Computed values

We ran rev-vdW-DF2 on the reaction Ru(EtCp)(dmpd)* → Ru(CH3C(CH2)CHC(CH2)CH2)(EtCp)* + H* on Ru(10-15) precovered with 1.2 dmpd per nm² (1.69 nm² cell, dmpd: 2,4-dimethylpentadienyl) and found that its d(C–H) at the transition state for the bond being cleaved is 1.50 Å, its magnitude of the TS imaginary frequency with the slab atoms held fixed is 788 cm^-1, its net adsorbate charge at the transition state from Bader analysis is -0.67 e and its zero-point vibrational energy correction to the forward reaction barrier is -0.16 eV.

When the surface reaction CH₂CHCH(ads) + O(ads) → CH₂CCH(ads) + OH(ads) on Rh(100) is calculated with rev-vdW-DF2, the d(C–H) at the transition state for the bond being cleaved is 1.34 Å, the hydrogen-oxygen distance in the activated complex (bond being formed) is 1.37 Å, the magnitude of the TS imaginary frequency with the slab atoms held fixed is 1458 cm^-1, the net adsorbate charge at the transition state from Bader analysis is -0.90 e and the zero-point vibrational energy correction to the forward reaction barrier is -0.11 eV.

When the reaction Ni(EtCp)2* → Ni(cyclo[C(CHCH3)CHCHCHCH])(EtCp)* + H* on Al/Ni-terminated NiAl(110) precovered with 1.8 CH3CH(CH2)CH3 per nm² (1.64 nm² cell) is calculated with rev-vdW-DF2, the d(C–H) at the transition state for the bond being cleaved is 1.78 Å, the magnitude of the TS imaginary frequency with the slab atoms held fixed is 247 cm^-1, the net adsorbate charge at the transition state from Bader analysis is -0.25 e and the zero-point vibrational energy correction to the forward reaction barrier is -0.18 eV.

We ran rev-vdW-DF2 on the reaction Ru(EtCp)2* → Ru(cyclo[C(CHCH3)CHCHCHCH])(EtCp)* + H* on Al-terminated RuAl(100) precovered with 4.3 C2H5 per nm² (1.61 nm² cell) and found that its d(C–H) at the transition state for the bond being cleaved is 1.56 Å, its magnitude of the TS imaginary frequency with the slab atoms held fixed is 1314 cm^-1, its net adsorbate charge at the transition state from Bader analysis is -0.61 e and its zero-point vibrational energy correction to the forward reaction barrier is -0.17 eV.